## CsKMgPb [No. 38]
DFT-r2SCAN results
bulk elastic modulus: 11 GPa